Computed values

Compound	Space group	System	Functional	Remark	Result
H interstitial near the interface between HfO2 and Ga-terminated GaAs(001)	-	0.1 Å into the GaAs from interface 2, the lower cation-terminated (001) face of GaAs against HfO2, bonded to 1 O at charge +1, bonded to 1 Ga + 1 Hf at charge -1	HISS	one site in one model; the same calculation in HSE06 missed its lab check	ε(+1/-1) − E_VBM, GaAs 1.23 eV
H-covered 3C-SiC(001)-2×1	-	neutral N atom on Si's site, 1.52 nm² cell	r2SCAN+rVV10	this method missed its lab check; the dopant has lost some of that site's bonds	E_seg (layer 9 → layer 1), with that site's H released as ½ H2(g), negative if favorable -3.82 eV
adsorbed layer of P atoms on Al-terminated Ni2Al3(10-11)	-	1.21 nm² cell	rev-vdW-DF2	not checked against measurements	average formation energy per adsorbate at a coverage of 0.8 nm⁻², relative to gas-phase PH3 and H2 -2.06 eV; average formation energy per adsorbate at a coverage of 2.5 nm⁻², relative to gas-phase PH3 and H2 -2.03 eV; average formation energy per adsorbate at a coverage of 4.1 nm⁻², relative to gas-phase PH3 and H2 -1.96 eV; average formation energy per adsorbate at a coverage of 5.0 nm⁻², relative to gas-phase PH3 and H2 -1.67 eV; average formation energy per adsorbate at a coverage of 6.6 nm⁻², relative to gas-phase PH3 and H2 -1.25 eV; average formation energy per adsorbate at a coverage of 8.3 nm⁻², relative to gas-phase PH3 and H2 -1.03 eV
Si(111), with one H on each top Si atom	-	C atom (in C3H7O; bonded to H, O and 2 C) of reacted acetone (turned into C3H7O (with H from the slab, on Si)), coverage 0.87 per nm²	PBEsol ΔSCF on r2SCAN+rVV10 geometries	other products may be lower	C 1s BE (vs. E_vac of the adsorbate-free surface, one-point calibration to experiment) 290.97 eV
single Al atom adsorbed on clean InAs(110)	-	-	r2SCAN+rVV10	a lower site may have been missed; the adatom is metastable, as it's lower once it enters or rearranges the surface	shortest adatom–As bond length at the global-minimum site 2.65 angstrom; height above the topmost atom of the clean surface at the most stable adsorption site 0.31 angstrom; net Bader charge at the lowest-energy adsorption site 1.02 e; adatom local spin magnetic moment, magnitude, by Hirshfeld analysis at the energetically most favorable site 0.13 Bohr magnetons
magnesium monoxide (MgO)	Fm-3m, cubic	Al_Mg-N_O complex, charge +1, spin 1/2, about C2v symmetry, nucleus: O with 6 Mg at 2.08 to 2.11 Å, 3.01 Å from the atom with the most spin, mean of 2 alike	r2SCAN on HSE06 geometries	in a test radical the isotropic part was over 25% off the all-electron value	a_iso(¹⁷O) 1.76 MHz; anisotropic part b of the ¹⁷O hyperfine interaction (A∥ = a_iso + 2b) -0.07 MHz
OH-terminated m-HfO2(-111) (terminal OH: 2.3 nm⁻², bridging OH: 2.3 nm⁻²)	-	F atom (bonded to Hf of the surface; accepting an H bond from O) of reacted SiMe3F (split into C3H9Si (on O) and F (on Hf)), coverage 0.76 per nm²	r2SCAN ΔSCF on r2SCAN+rVV10 geometries	not checked against measurements; other products may be lower	core-level F 1s binding-energy shift (relative to F bonded to Si in gaseous SiMe3F) -2.62 eV; initial-state part of the F 1s shift (relative to F bonded to Si in gaseous SiMe3F) -0.60 eV; final-state (screening) part of the F 1s shift (relative to F bonded to Si in gaseous SiMe3F) -2.02 eV
pristine Ta(110)	-	W atom (in F4W; bonded to 4 F, and to Ta of the surface) of reacted WF6 (split into F4W (on Ta) and 2 × F (on Ta)), coverage 0.81 per nm²	r2SCAN on r2SCAN+rVV10 geometries	other products may be lower	ground-state QTAIM charge of W 1.28 e; q_Bader(W) with the core hole (hole charge included) 0.94 e; adsorbate's uptake of Bader electrons in response to core ionisation (overstates the charge transfer) 1.23
a shorted capacitor of tetragonal (P4mm) KNbO3 (001) between TiN(001) electrodes	-	16 cation planes thick, ending in NbO2 below and KO above, rock-salt TiN strained to fit the film, started as one domain, polarized away from the top interface	r2SCAN+rVV10	not checked against measurements; the electrode is strained by up to 6.0%; sensitive to the k-mesh; carriers spilled into the film in r2SCAN+rVV10, so barriers and fields reflect a pinned band edge, not the interface	displacement field D in the middle of the film 35.9 μC/cm²
amorphous 4:1:1 indium-gallium-zinc oxide	-	O atom (neighbours Zn at 1.98 Å (which has 4 O), In at 2.05 Å (6 O), In at 2.13 Å (5 O)), defect-free, quenched sample 5, 1 eV broadening, energy scale calibrated to ZnO's measured peak	LAK with a full core hole on r2SCAN geometries	such values missed their lab check; a learned potential made the glass	onset energy of the oxygen K-edge NEXAFS spectrum at the 0.25 Mb level 531.30 eV; center of gravity of the O K-edge absorption from 528 to 548 eV 538.34 eV; position of the 1st of 3 absorption peaks at the O K edge 532.9 eV; O K-edge XAS peak position (peak 2 of 3) 537.9 eV; oxygen K-edge NEXAFS peak position (3rd peak out of 3) 541.7 eV
Si segregated to the coincidence interface between Ru(0001) and TiN(001)	-	one solute atom per 1.01 nm², matched at 16:11 surface cells, rotated by 4.3°, TiN strained by 3.1% and -0.2%	r2SCAN	not checked against measurements; an idealized interface, with no sites tried inside the TiN	E_seg,min (from a bulk Ru substitutional site, negative if bound) -1.22 eV
O dangling bond with one Ge backbond close to the interface of GeO2 on Ge(110)	-	1.6 Å into the amorphous GeO2 from interface 1, Fermi level at the VBM of Ge, against H2 molecules	HISS	one site in one model; the defect moves or rebonds away from this site; its rebonding leaves an atom further out short of a bond; not checked against measurements	defect formation energy from the H-passivated site, charge state 0 1.59 eV
S monomer on Pd(100)	-	-	r2SCAN+rVV10	this method missed its lab check on barriers; the slab's magnetism may be an artefact	adatom migration barrier for hopping in the most favorable direction 1.267 eV
SiCl2I_ads → SiClI_ads + Cl_ads on silicon-terminated Mo5Si3(110)	-	-	RPBE//rev-vdW-DF2	further bonds break past the saddle	forward activation barrier from the adsorbed reactant 0.06 eV
hexagonal La2O3	P-3m1	Hf on La's site next to Y on La's site, charge 0, spin 1/2, about C1 symmetry, nucleus: La with 7 O at 2.34 to 2.75 Å, 3.85 Å from the atom with the most spin	PBEsol on HSE06 geometries	-	N↑ − N↓ in the atom's Voronoi cell 0.008 electrons
H2 adsorbed on Mo(321) precovered with 9.0 CO per nm²	-	1.11 nm² cell	rev-vdW-DF2	the layer has a lower arrangement that the search missed; the search may have missed a lower arrangement of the layer	shortest H–Mo bond length between adsorbate and surface 1.99 angstrom; d_H–H of the adsorbed species 0.81 angstrom
4H-SiC	P63mc	Cl on C's site next to interstitial N, 4H polytype, charge -1, spin 1/2, on the hexagonal site of C, about Cs symmetry, nucleus: C with 4 Si at 1.85 to 1.89 Å, 4.27 Å from the atom with the most spin, mean of 2 alike	HSE06	-	A(¹³C) principal value (smallest in magnitude) 13.1 MHz; ¹³C hyperfine tensor eigenvalue with the second-largest absolute value 13.4 MHz; principal ¹³C hyperfine coupling constant of largest magnitude 15.8 MHz; core contribution to A_iso(¹³C) -0.48 MHz
Al7 Ga1 N8	Cm, monoclinic	Ag_Ga, an ordered alloy	r2SCAN with HSE06 band edges + a polaron self-interaction correction	less sure for a partly filled d or f shell; the host's gap may be too narrow	(-1/-2) CTL above the VBM 2.91 eV; (-1/-2) CTL below the CBM 2.32 eV
non-crystalline GeSe2	-	reaction Se-Se + H2S → Se-SH + H-Se of one molecule with one Se-Se bond, at one 2.35 Å bond picked as typical, with the attacked Se bonded to 1 Se and 1 Ge, and the leaving Se to 1 Se and 1 Ge at an angle of 94° to the bond	rev-vdW-DF2 on r2SCAN+rVV10 geometries	barely checked against measurements; a learned potential made the glass; probably about 0.2 eV too low, to judge by coupled cluster on molecules; the highest of 2 saddles; leaves out any barrier to the bond's final parting; a higher saddle may lie on the way	energy of the activated complex relative to the free gas and the bare glass 0.90 eV; transition-state energy above the molecule's lowest state beside the bond 1.27 eV
GeH(GeH3)2-GeH3 as a germanium cluster model, Ge-Ge bond oxidized by H2O2(aq) with F⁻(aq)	-	3 further explicit waters, etchant at 1 mol/L, its parts already together, one-step oxidation	LC-ωPBE-D3(BJ)/SMD//B3LYP-D4	this method missed its lab check	ΔG(separated reactants → reactant complex) at 25 °C 15.5 kJ mol⁻¹; Gibbs free energy of activation from the separated reactants, 2 × Ge–O formed, Ge–Ge and O–O broken, H transferred, T = 25 °C 189.7 kJ mol⁻¹; ΔG of the product complex vs. separated reactants (25 °C) -310.5 kJ mol⁻¹
non-crystalline LaAlO3	-	one Ar atom, at one cell's bottleneck, in a ring of 1 Al, 4 La and 5 O atoms, centred 1.65 Å from the nearest atom of the undisturbed glass, closest contact Ar to O 2.60 Å, at the transition state	r2SCAN+rVV10	a learned potential made the glass; bonds of the glass change	Bader topological charge of Ar -0.04 e; maximum host-atom displacement 2.57 angstrom; strain energy of the glass network 1.94 eV; strain energy still stored in the matrix after removal of the gas species 1.12 eV
Al3 Ru2	I4/mmm, tetragonal	isolated [110] wire in vacuum, 1.09 nm in diameter,, 30 atoms per repeat, as Al18Ru12	PBEsol on rescaled r2SCAN geometries	functionals differ widely on its moments; its moments gain little, and may vanish with more k-points	maximum atomic magnetic moment 0.00 Bohr magnetons
H2O adsorbed on Ru(0001) precovered with 1.9 (Cp) per nm²	-	1.59 nm² cell	optB88-vdW//rev-vdW-DF2	the same calculation in rev-vdW-DF2 missed its lab check on clean surfaces	adsorption energy ΔE_ads (exothermic negative) -0.51 eV
first transition state in the aqueous cleavage of the Si-Ge bond of Si(OH)3-GeH3 (a cluster model of SiGe) by F⁻ with NH4⁺	-	3 further explicit waters, etchant at 1 mol/L, its parts already together, associative path; at this point: Si-F forms	B3LYP-D4/C-PCM	-	Si–Ge distance to the leaving group 2.379 angstrom; magnitude of the imaginary frequency ν‡ 122 cm⁻¹; Si-F distance (forming bond) 2.214 angstrom; angle θ between the incipient bond and the bond to the leaving group (LG) 80 deg